Calculated properties

1. NbMoSSe3 (P3m1, no. 156), (0001) in-plane biaxial strain of -0.5%: rev-vdW-DF2 volume 20.3 Å³ per atom
2. In3GaTe2Se2 (F222, no. 22): DFT-PBEsol volume 27.6 Å³ per atom
3. Pt2GeSi (Pm, no. 6), P = 2 GPa: PET-MAD-S 1.6 (machine-learned potential) volume 15.6 Å³ per atom
4. Mg2Cd2Se3Te (Cm): LAK volume 30.2 Å³ per atom
5. In5P3As2 (I-4m2, no. 119), uniaxially strained by -1% along [100]: GFN1-xTB (tight binding) volume 27.0 Å³ per atom
6. Ti2CN (P4/mmm, no. 123): GFN1-xTB (tight binding) volume 9.5 Å³ per atom
7. Sc5AlN6 (P31m, no. 157): PET-OMat-S (machine-learned potential) volume 13.1 Å³ per atom
8. NaAgGeS3 (P2_1, no. 4): PET-MAD-S 1.6 (machine-learned potential) volume 23.7 Å³ per atom